crystal, symmetry, case, functional, remark, A_iso(²⁹Si) [MHz], A_dip(²⁹Si) (A∥ = A_iso + 2A_dip) [MHz]
diamond cubic Si, Fd-3m, "complex of a C substitutional and a Bi substitutional, charge 0, spin 1/2, about C3v symmetry, nucleus: Si with 3 Si at 2.33 to 2.34 Å and 1 Bi at 2.65 Å, 4.42 Å from the atom with the most spin, mean of 3 alike", HSE06 hybrid DFT, the isotropic part lacks core polarization, -23.1, -8.47
3C-SiC, F-43m, "interstitial Si, 3C polytype, charge +2, spin 1, about C3v symmetry, nucleus: Si with 4 C at 1.83 Å and 6 Si at 2.38 to 2.40 Å, part of the defect and with the most spin", DD-PBE0 on HSE06 geometries, the ground state is unsure; the cell is far too small for this state; the isotropic part lacks core polarization, -1.95, 1.05
beta-Si3N4, P63/m, "substitutional Tc impurity at the Si site, charge +2, spin 1/2, about Cs symmetry, nucleus: Si with 4 N at 1.71 to 1.78 Å, 3.05 Å from the atom with the most spin", PBEsol on HSE06 geometries, the isotropic part lacks core polarization, -31.0, -2.60
zircon-type HfSiO4, -, "complex of an O monovacancy and a Si antisite on the Hf site, charge -1, spin 1/2, about C1 symmetry, nucleus: Si with 3 O at 1.74 to 1.76 Å, part of the defect and with the most spin", r2SCAN on HSE06 geometries, the isotropic part lacks core polarization, -2378, -49.8